Simulation summary

α-quartz SiO2(10-10) with 7.6 vicinal SiOH/nm², band of the antisymmetric Si-O stretch of O bonded to two Si (one mode per cell) at the reacting site after the step O-H* + SiMe3(NMe2) → O-SiMe3* + HNMe2, A_cell = 1.3 nm² by rev-vdW-DF2 (remark: such values missed their lab check in r2SCAN+rVV10; the product may have lower forms) => harmonic vibrational wavenumber ν̃ 972 cm⁻¹